(11-20) trigonal Pd2Cu7 surface [P-31m], 4.5 Å slab; BEEF-vdW; electron work function: 4.87 eV